Relaxed structures from a DFT study of these cases, among others:
- a bilayer of ZrSSe (S-Zr-Se from the bottom) on ZrS2 in AbC AbC stacking; sites lettered from the bottom, anions in capitals, strained to a common lattice
- a bilayer of ZrSSe (S-Zr-Se from the bottom) on ZrS2 in AbC BcA stacking; sites lettered from the bottom, anions in capitals, strained to a common lattice
- a bilayer of ZrSSe (S-Zr-Se from the bottom) on ZrS2 midway between AbC AbC and AbC BcA stacking; sites lettered from the bottom, anions in capitals, strained to a common lattice
- a bilayer of ZrSSe (S-Zr-Se from the bottom) on ZrS2 in AbC CaB stacking; sites lettered from the bottom, anions in capitals, strained to a common lattice
- a bilayer of ZrSSe (S-Zr-Se from the bottom) on ZrS2 sliding from AbC AbC to AbC BcA stacking; sites lettered from the bottom, anions in capitals, strained to a common lattice
- a bilayer of ZrSSe (S-Zr-Se from the bottom) on ZrS2 with its upper layer shifted 1/6 of the cell's long diagonal from AbC CaB stacking; sites lettered from the bottom, anions in capitals, strained to a common lattice
- a bilayer of ZrSSe (S-Zr-Se from the bottom) on ZrS2 with its upper layer shifted 5/12 of the cell's long diagonal from AbC CaB stacking; sites lettered from the bottom, anions in capitals, strained to a common lattice
- a bilayer of ZrSSe (S-Zr-Se from the bottom) on ZrS2 with its upper layer shifted 7/12 of the cell's long diagonal from AbC CaB stacking; sites lettered from the bottom, anions in capitals, strained to a common lattice

They can include metastable forms, forms that only their symmetry keeps from distorting, and reference structures, such as a clean host or a free molecule. Many lattices were held, and may come from another functional.

A free-standing sheet (3 S, 1 Se and 2 Zr atoms), relaxed in r2SCAN+rVV10:
6
Lattice="3.2078 -1.852 0 3.2078 1.852 0 0 0 24" pbc="T T F"
S 0 0 7.274
Zr 2.139 0 8.704
S 4.277 0 10.132
S 4.277 0 13.693
Zr 0 0 15.094
Se 2.139 0 16.726

A free-standing sheet (3 S, 1 Se and 2 Zr atoms), relaxed in r2SCAN+rVV10 with the layers' lateral shift held:
6
Lattice="3.2078 -1.852 0 3.2078 1.852 0 0 0 24" pbc="T T F"
S 0.001 0 7.39
Zr 2.142 0 8.82
S 4.273 0 10.249
S 5.35 0 13.576
Zr 1.067 0 14.978
Se 3.206 0 16.61

A free-standing sheet (3 S, 1 Se and 2 Zr atoms), relaxed in r2SCAN+rVV10:
6
Lattice="3.2078 -1.852 0 3.2078 1.852 0 0 0 24" pbc="T T F"
S 0 0 7.55
Zr 2.139 0 8.979
S 4.277 0 10.41
S 0 0 13.415
Zr 2.139 0 14.818
Se 4.277 0 16.45

A free-standing sheet (3 S, 1 Se and 2 Zr atoms), relaxed in r2SCAN+rVV10 with the layers' lateral shift held:
6
Lattice="3.2078 -1.852 0 3.2078 1.852 0 0 0 24" pbc="T T F"
S 6.414 0 7.518
Zr 2.138 0 8.948
S 4.279 0 10.378
S 0.533 0 13.447
Zr 2.673 0 14.849
Se 4.813 0 16.482

A free-standing sheet (3 S, 1 Se and 2 Zr atoms), relaxed in r2SCAN+rVV10 with the layers' lateral shift held:
6
Lattice="3.2078 -1.852 0 3.2078 1.852 0 0 0 24" pbc="T T F"
S 6.415 0 7.479
Zr 2.139 0 8.909
S 4.278 0 10.338
S 1.069 0 13.487
Zr 3.207 0 14.889
Se 5.347 0 16.521

A free-standing sheet (3 S, 1 Se and 2 Zr atoms), relaxed in r2SCAN+rVV10 with the layers' lateral shift held:
6
Lattice="3.2078 -1.852 0 3.2078 1.852 0 0 0 24" pbc="T T F"
S 0 0 7.474
Zr 2.139 0 8.903
S 4.276 0 10.333
S 1.605 0 13.492
Zr 3.742 0 14.894
Se 5.881 0 16.526

A free-standing sheet (3 S, 1 Se and 2 Zr atoms), relaxed in r2SCAN+rVV10:
6
Lattice="3.2078 -1.852 0 3.2078 1.852 0 0 0 24" pbc="T T F"
S 0 0 7.489
Zr 2.139 0 8.918
S 4.277 0 10.347
S 2.139 0 13.478
Zr 4.277 0 14.879
Se 0 0 16.511

A free-standing sheet (3 S, 1 Se and 2 Zr atoms), relaxed in r2SCAN+rVV10 with the layers' lateral shift held:
6
Lattice="3.2078 -1.852 0 3.2078 1.852 0 0 0 24" pbc="T T F"
S 0 0 7.376
Zr 2.136 0 8.805
S 4.28 0 10.234
S 3.205 0 13.591
Zr 5.348 0 14.992
Se 1.07 0 16.624

A free-standing sheet (3 S, 1 Se and 2 Zr atoms), relaxed in rev-vdW-DF2:
6
Lattice="3.1913 -1.8425 0 3.1913 1.8425 0 0 0 24" pbc="T T F"
S 0 0 7.298
Zr 2.128 0 8.743
S 4.255 0 10.187
S 4.255 0 13.632
Zr 0 0 15.044
Se 2.128 0 16.702

A free-standing sheet (3 S, 1 Se and 2 Zr atoms), relaxed in rev-vdW-DF2 with the layers' lateral shift held:
6
Lattice="3.1913 -1.8425 0 3.1913 1.8425 0 0 0 24" pbc="T T F"
S 0.001 0 7.407
Zr 2.13 0 8.851
S 4.251 0 10.296
S 5.322 0 13.523
Zr 1.062 0 14.936
Se 3.189 0 16.594

A free-standing sheet (3 S, 1 Se and 2 Zr atoms), relaxed in rev-vdW-DF2:
6
Lattice="3.1913 -1.8425 0 3.1913 1.8425 0 0 0 24" pbc="T T F"
S 0 0 7.561
Zr 2.128 0 9.005
S 4.255 0 10.453
S 0 0 13.366
Zr 2.128 0 14.782
Se 4.255 0 16.439

A free-standing sheet (3 S, 1 Se and 2 Zr atoms), relaxed in rev-vdW-DF2 with the layers' lateral shift held:
6
Lattice="3.1913 -1.8425 0 3.1913 1.8425 0 0 0 24" pbc="T T F"
S 6.381 0 7.526
Zr 2.127 0 8.97
S 4.257 0 10.417
S 0.53 0 13.402
Zr 2.659 0 14.817
Se 4.789 0 16.474

A free-standing sheet (3 S, 1 Se and 2 Zr atoms), relaxed in rev-vdW-DF2 with the layers' lateral shift held:
6
Lattice="3.1913 -1.8425 0 3.1913 1.8425 0 0 0 24" pbc="T T F"
S 6.382 0 7.485
Zr 2.128 0 8.93
S 4.256 0 10.375
S 1.063 0 13.444
Zr 3.191 0 14.858
Se 5.32 0 16.515

A free-standing sheet (3 S, 1 Se and 2 Zr atoms), relaxed in rev-vdW-DF2 with the layers' lateral shift held:
6
Lattice="3.1913 -1.8425 0 3.1913 1.8425 0 0 0 24" pbc="T T F"
S 0 0 7.478
Zr 2.128 0 8.922
S 4.254 0 10.367
S 1.596 0 13.452
Zr 3.722 0 14.866
Se 5.851 0 16.522

A free-standing sheet (3 S, 1 Se and 2 Zr atoms), relaxed in rev-vdW-DF2:
6
Lattice="3.1913 -1.8425 0 3.1913 1.8425 0 0 0 24" pbc="T T F"
S 0 0 7.488
Zr 2.128 0 8.932
S 4.255 0 10.378
S 2.128 0 13.442
Zr 4.255 0 14.856
Se 0 0 16.512

A free-standing sheet (3 S, 1 Se and 2 Zr atoms), relaxed in rev-vdW-DF2 with the layers' lateral shift held:
6
Lattice="3.1913 -1.8425 0 3.1913 1.8425 0 0 0 24" pbc="T T F"
S 0 0 7.389
Zr 2.125 0 8.833
S 4.258 0 10.278
S 3.189 0 13.541
Zr 5.321 0 14.954
Se 1.065 0 16.612

A free-standing sheet (3 S, 1 Se and 2 Zr atoms), relaxed in optB86b-vdW:
6
Lattice="3.1872 -1.8401 0 3.1872 1.8401 0 0 0 24" pbc="T T F"
S 0 0 7.292
Zr 2.125 0 8.739
S 4.25 0 10.185
S 4.25 0 13.634
Zr 0 0 15.049
Se 2.125 0 16.708

A free-standing sheet (3 S, 1 Se and 2 Zr atoms), relaxed in optB86b-vdW with the layers' lateral shift held:
6
Lattice="3.1872 -1.8401 0 3.1872 1.8401 0 0 0 24" pbc="T T F"
S 0.001 0 7.399
Zr 2.127 0 8.846
S 4.246 0 10.293
S 5.316 0 13.526
Zr 1.061 0 14.942
Se 3.185 0 16.601

A free-standing sheet (3 S, 1 Se and 2 Zr atoms), relaxed in optB86b-vdW:
6
Lattice="3.1872 -1.8401 0 3.1872 1.8401 0 0 0 24" pbc="T T F"
S 0 0 7.553
Zr 2.125 0 8.999
S 4.25 0 10.449
S 0 0 13.371
Zr 2.125 0 14.789
Se 4.25 0 16.447

A free-standing sheet (3 S, 1 Se and 2 Zr atoms), relaxed in optB86b-vdW with the layers' lateral shift held:
6
Lattice="3.1872 -1.8401 0 3.1872 1.8401 0 0 0 24" pbc="T T F"
S 6.373 0 7.518
Zr 2.124 0 8.965
S 4.251 0 10.413
S 0.529 0 13.406
Zr 2.656 0 14.823
Se 4.783 0 16.482

A free-standing sheet (3 S, 1 Se and 2 Zr atoms), relaxed in optB86b-vdW with the layers' lateral shift held:
6
Lattice="3.1872 -1.8401 0 3.1872 1.8401 0 0 0 24" pbc="T T F"
S 6.374 0 7.477
Zr 2.125 0 8.924
S 4.25 0 10.372
S 1.062 0 13.448
Zr 3.187 0 14.864
Se 5.313 0 16.523

A free-standing sheet (3 S, 1 Se and 2 Zr atoms), relaxed in optB86b-vdW with the layers' lateral shift held:
6
Lattice="3.1872 -1.8401 0 3.1872 1.8401 0 0 0 24" pbc="T T F"
S 0 0 7.47
Zr 2.125 0 8.917
S 4.249 0 10.364
S 1.594 0 13.455
Zr 3.718 0 14.871
Se 5.843 0 16.53

A free-standing sheet (3 S, 1 Se and 2 Zr atoms), relaxed in optB86b-vdW:
6
Lattice="3.1872 -1.8401 0 3.1872 1.8401 0 0 0 24" pbc="T T F"
S 0 0 7.481
Zr 2.125 0 8.927
S 4.25 0 10.375
S 2.125 0 13.445
Zr 4.25 0 14.861
Se 0 0 16.519

A free-standing sheet (3 S, 1 Se and 2 Zr atoms), relaxed in optB86b-vdW with the layers' lateral shift held:
6
Lattice="3.1872 -1.8401 0 3.1872 1.8401 0 0 0 24" pbc="T T F"
S -0.001 0 7.382
Zr 2.122 0 8.829
S 4.253 0 10.275
S 3.184 0 13.544
Zr 5.314 0 14.96
Se 1.063 0 16.618

A free-standing sheet (3 S, 1 Se and 2 Zr atoms), relaxed in LDA:
6
Lattice="3.1447 -1.8156 0 3.1447 1.8156 0 0 0 24" pbc="T T F"
S 0 0 7.396
Zr 2.096 0 8.829
S 4.193 0 10.264
S 4.193 0 13.561
Zr 0 0 14.963
Se 2.096 0 16.604

A free-standing sheet (3 S, 1 Se and 2 Zr atoms), relaxed in LDA with the layers' lateral shift held:
6
Lattice="3.1447 -1.8156 0 3.1447 1.8156 0 0 0 24" pbc="T T F"
S 0.001 0 7.501
Zr 2.098 0 8.934
S 4.191 0 10.37
S 5.243 0 13.455
Zr 1.048 0 14.859
Se 3.143 0 16.499

A free-standing sheet (3 S, 1 Se and 2 Zr atoms), relaxed in LDA:
6
Lattice="3.1447 -1.8156 0 3.1447 1.8156 0 0 0 24" pbc="T T F"
S 0 0 7.657
Zr 2.096 0 9.089
S 4.193 0 10.529
S 0 0 13.296
Zr 2.096 0 14.703
Se 4.193 0 16.343

A free-standing sheet (3 S, 1 Se and 2 Zr atoms), relaxed in LDA with the layers' lateral shift held:
6
Lattice="3.1447 -1.8156 0 3.1447 1.8156 0 0 0 24" pbc="T T F"
S 6.288 0 7.623
Zr 2.096 0 9.055
S 4.194 0 10.494
S 0.523 0 13.331
Zr 2.62 0 14.737
Se 4.719 0 16.377

A free-standing sheet (3 S, 1 Se and 2 Zr atoms), relaxed in LDA with the layers' lateral shift held:
6
Lattice="3.1447 -1.8156 0 3.1447 1.8156 0 0 0 24" pbc="T T F"
S 6.289 0 7.575
Zr 2.097 0 9.007
S 4.194 0 10.444
S 1.047 0 13.381
Zr 3.144 0 14.786
Se 5.243 0 16.426

A free-standing sheet (3 S, 1 Se and 2 Zr atoms), relaxed in LDA with the layers' lateral shift held:
6
Lattice="3.1447 -1.8156 0 3.1447 1.8156 0 0 0 24" pbc="T T F"
S 0 0 7.56
Zr 2.097 0 8.992
S 4.193 0 10.428
S 1.572 0 13.397
Zr 3.668 0 14.801
Se 5.766 0 16.441

A free-standing sheet (3 S, 1 Se and 2 Zr atoms), relaxed in LDA:
6
Lattice="3.1447 -1.8156 0 3.1447 1.8156 0 0 0 24" pbc="T T F"
S 0 0 7.567
Zr 2.096 0 8.999
S 4.193 0 10.435
S 2.096 0 13.39
Zr 4.193 0 14.794
Se 0 0 16.434

A free-standing sheet (3 S, 1 Se and 2 Zr atoms), relaxed in LDA with the layers' lateral shift held:
6
Lattice="3.1447 -1.8156 0 3.1447 1.8156 0 0 0 24" pbc="T T F"
S 0 0 7.477
Zr 2.096 0 8.91
S 4.194 0 10.345
S 3.144 0 13.48
Zr 5.242 0 14.883
Se 1.048 0 16.523

A free-standing sheet (3 S, 1 Se and 2 Zr atoms), relaxed in r2SCAN+rVV10 with the layers' lateral shift held:
6
Lattice="3.2078 -1.852 0 3.2078 1.852 0 0 0 24" pbc="T T F"
S 3.207 1.85 7.44
Zr 2.139 -0.001 8.869
S 4.277 0.003 10.299
S 1.069 0.46 13.526
Zr 3.207 0.464 14.928
Se 5.347 0.465 16.56
